{"formula": "pristine Ru(0001)", "case": "ordered monolayer of the carboxylic acid C8H8O2 (R-COOH → RCOO* + ½ H2, R = benzyl), molecular coverage 4.54 nm⁻², 2 per periodic cell", "xc": "optB88-vdW on rev-vdW-DF2 geometries", "remark": "not checked against measurements; noisy by about 0.05 eV", "surface work function prior to functionalisation [eV]": 5.32}
{"formula": "uncoated RuAl(110) substrate", "case": "ordered monolayer of the carboxylic acid C8H8O2 (R-COOH → RCOO* + ½ H2, R = benzyl), molecular coverage 3.19 nm⁻², 2 per periodic cell", "xc": "rev-vdW-DF2", "remark": "not checked against measurements; r2SCAN+rVV10's magnetism here may be an artefact", "surface work function prior to functionalisation [eV]": 4.95}
{"formula": "bare Cu(110)", "case": "ordered monolayer of the phosphonic acid C6H7O3P (R-PO(OH)2 → RPO3H* + ½ H2, R = phenyl), 3.19 molecules per nm², 2 per cell", "xc": "BEEF-vdW on rev-vdW-DF2 geometries", "remark": "not checked against measurements", "surface work function prior to functionalisation [eV]": 4.65}
{"formula": "uncoated NiAl(110) substrate", "case": "ordered monolayer of the thiol C4H10S (R-SH → RS* + ½ H2, R = butyl), molecular coverage 3.46 nm⁻², 2 per periodic cell", "xc": "optB88-vdW on rev-vdW-DF2 geometries", "remark": "not checked against measurements; noisy by about 0.05 eV", "surface work function prior to functionalisation [eV]": 4.88}
{"formula": "pristine Ti(0001)", "case": "ordered monolayer of the amine C12H27N (R-NH2 → RNH2*, R = dodecyl), molecular coverage 4.49 nm⁻², 1 per periodic cell", "xc": "r2SCAN+rVV10 on rev-vdW-DF2 geometries", "remark": "not checked against measurements; r2SCAN+rVV10's magnetism here may be an artefact", "surface work function prior to functionalisation [eV]": 4.62}
{"formula": "bare Al(111)", "case": "ordered monolayer of the alcohol C18H38O (R-OH → RO* + ½ H2, R = octadecyl), 4.84 molecules per nm², 1 per cell", "xc": "r2SCAN+rVV10 on rev-vdW-DF2 geometries", "remark": "not checked against measurements", "surface work function prior to functionalisation [eV]": 4.21}
{"formula": "pristine Pt(111)", "case": "ordered monolayer of the phosphonic acid C6H2F5O3P (R-PO(OH)2 → RPO3H* + ½ H2, R = pentafluorophenyl), molecular coverage 3.75 nm⁻², 2 per periodic cell", "xc": "optB88-vdW on rev-vdW-DF2 geometries", "remark": "not checked against measurements; noisy by about 0.05 eV", "surface work function prior to functionalisation [eV]": 5.99}
{"formula": "pristine Rh(111)", "case": "ordered monolayer of the carboxylic acid C7HF5O2 (R-COOH → RCOO* + ½ H2, R = pentafluorophenyl), molecular coverage 3.22 nm⁻², 2 per periodic cell", "xc": "optB88-vdW on rev-vdW-DF2 geometries", "remark": "not checked against measurements; noisy by about 0.05 eV", "surface work function prior to functionalisation [eV]": 5.46}
{"formula": "β-Mo2N, clean (001) surface", "case": "ordered monolayer of the carboxylic acid C5H10O2 (R-COOH → RCOO* + ½ H2, R = butyl), molecular coverage 3.69 nm⁻², 2 per periodic cell", "xc": "optB88-vdW on rev-vdW-DF2 geometries", "remark": "not checked against measurements; r2SCAN+rVV10's magnetism here may be an artefact; noisy by about 0.05 eV", "surface work function prior to functionalisation [eV]": 4.15}
{"formula": "pristine Ta(110)", "case": "ordered monolayer of the carboxylic acid C12H25NO2 (R-COOH → RCOO* + ½ H2, R = 11-aminoundecyl), molecular coverage 4.35 nm⁻², 1 per periodic cell", "xc": "BEEF-vdW on rev-vdW-DF2 geometries", "remark": "not checked against measurements", "surface work function prior to functionalisation [eV]": 5.01}
{"formula": "pristine Co(0001)", "case": "ordered monolayer of the phosphonic acid C6H6F9O3P (R-PO(OH)2 → RPO3H* + ½ H2, R = 1H,1H,2H,2H-perfluorohexyl), molecular coverage 3.17 nm⁻², 1 per periodic cell", "xc": "optB88-vdW on rev-vdW-DF2 geometries", "remark": "not checked against measurements; noisy by about 0.05 eV", "surface work function prior to functionalisation [eV]": 5.23}
{"formula": "pristine Ag(111)", "case": "ordered monolayer of the phosphonic acid C6H7O3P (R-PO(OH)2 → RPO3* + H2, R = phenyl), molecular coverage 3.97 nm⁻², 2 per periodic cell", "xc": "optB88-vdW on rev-vdW-DF2 geometries", "remark": "not checked against measurements; noisy by about 0.05 eV", "surface work function prior to functionalisation [eV]": 4.81}
{"formula": "uncoated RuO2(110) substrate", "case": "ordered monolayer of the alcohol C8H18O (R-OH → RO* + H*, R = octyl, H* on a surface anion), molecular coverage 3.4 nm⁻², 2 per periodic cell", "xc": "BEEF-vdW on rev-vdW-DF2 geometries", "remark": "not checked against measurements; r2SCAN+rVV10's magnetism here may be an artefact", "surface work function prior to functionalisation [eV]": 5.79}
{"formula": "pristine Ir(111)", "case": "ordered monolayer of the phosphonic acid C18H39O3P (R-PO(OH)2 → RPO3H* + ½ H2, R = octadecyl), molecular coverage 4.49 nm⁻², 2 per periodic cell", "xc": "optB88-vdW on rev-vdW-DF2 geometries", "remark": "not checked against measurements; noisy by about 0.05 eV", "surface work function prior to functionalisation [eV]": 5.77}